Calculated properties

BaSrAgBi in F-43m, No. 216 by AM05 => ΔHf -0.70 eV/atom
Ti2Nb2WRu3 in P4mm, No. 99, P4mm ordering, 33% unlike pairs by RPA@r2SCAN => energy relative to the P4mm ordering with 17% unlike pairs -12.57 meV/atom
SrHfPb2O6 in F-43m, No. 216 by r²SCAN => conduction-band effective mass 0.37 mₑ
Ta2Zn2C in R-3m, No. 166 by r²SCAN => ΔHf -0.26 eV/atom
Ba2CdN2 in I4/mmm, No. 139, uniaxial [110] strain of +1% by r²SCAN => reciprocal of the direction-averaged inverse hole effective mass 0.725 mₑ, strain energy 0.447 meV/atom, stress along the uniaxial loading direction (positive for tension) 0.729 GPa
TaPt3Se8 in C2/m by r²SCAN => density of states N(E) averaged over approximately EF ± 0.4 eV 0.262 states/eV per atom
Rb2AgCl in Cmcm by r²SCAN => Voigt–Reuss–Hill shear modulus 6.69 GPa, Hill Young's modulus EH 17.05 GPa, Poisson's ratio (Hill) 0.274, longitudinal sound speed in the polycrystalline material 2.526 km s⁻¹, isotropic aggregate VS 1.410 km s⁻¹, Debye characteristic temperature from elastic data 138.1 K
VCuZn2 in P4/mmm by PBEsol+SOC (remark: not the ground state) => magnetization M 0.26 μB per atom
Al2Ni in I4/mcm by r²SCAN => ΔHf -0.48 eV/atom
PdPtBi2O8 in P2/m, No. 10, biaxially strained by -1% in the (100) plane by PBEsol => atomic volume 12.8 Å3/atom
BaSrLaTaO6 in Cm, No. 8, uniaxial [001] strain of +1.5% by r²SCAN => atomic volume 15.8 Å3/atom
W3Si2 in P4/mbm, No. 127, biaxially strained by -2% in the (001) plane by HSE06 => density of states N(E) averaged over approximately EF ± 0.2 eV 0.369 states/eV per atom, half-trace of the in-plane stress tensor (compression negative) -7.323 GPa